Simulation summary

When the gas-phase dissociative ionization e⁻ + SnMe2I2 → SnMe2I⁺ + I + 2 e⁻ is calculated with PBE0-D3(BJ)//ωB97X-D3(BJ) (remark: not checked against measurements), the thermochemical threshold energy at 0 K is 9.61 eV.
We ran r2SCAN+rVV10 on a surface O atom (bonded to H and 2 Al, and to Hf of the adsorbate; donating 2 H bonds to O; 0.1 Å above the adsorbate-free surface's top heavy atom) beside the adsorbed product of the step O-H* + HfBr4 → O-HfBr3* + HBr on hydroxylated α-Al2O3(0001), with 15.3 bridging OH per nm² (coverage 0.73 per nm²) (remark: the product may have lower forms) and found that its bond length O-H is 0.98 Å, its shortest bond length O-Al is 1.86 Å, its longest bond length O-Al is 2.09 Å, its bond length O-Hf (to the adsorbate) is 2.24 Å and its shortest hydrogen-bond length from H to its acceptor (donated to O) is 2.00 Å.
We ran r²SCAN on an O atom (bonded to 4 Ga; 2.96 Å from the defect) at an O vacancy holding one H (charge -1; as H on metal; the missing O was bonded to 3 Ga; nearest metals Ga at 1.6 Å, Ga at 1.6 Å, Ga at 2.1 Å, Ga at 3.3 Å and Ga at 3.4 Å) in amorphous Ga2O3 (remark: not checked against measurements; a learned potential made the glass; metals trap two of the electrons, and in HSE06 such forms are almost never as stable as charge +1; without the cell's charged background, about 0.2 eV higher per unit of positive charge; with the core hole its sign may differ) and found that its initial-state O 1s binding-energy shift (relative to its element's mean in the defect-free film) is -0.20 eV and its initial-state O 1s binding-energy shift (relative to the same atom without the defect) is -0.22 eV.
We ran PBEsol ΔSCF on r2SCAN+rVV10 geometries on an N atom (in C6H17HfN2; bonded to 2 C and Hf, and to Hf of the surface) of the adsorbed product of the step O-Hf(NEtMe)3* → O-HfH(NEtMe)2* + MeN=CHMe (earlier: Hf(NEtMe)4 binds at O-H and loses NEtMe as HNEtMe) on monoclinic HfO2(-111) hydroxylated to 2.3 bridged and 2.3 terminal OH groups/nm² (surface coverage 0.76 nm⁻²) (remark: its lab check passed, but had no case like this; the product may have lower forms) and found that its core-level N 1s binding energy (from the vacuum level of the adsorbate-free surface, calibrated to one measured line) is 403.12 eV.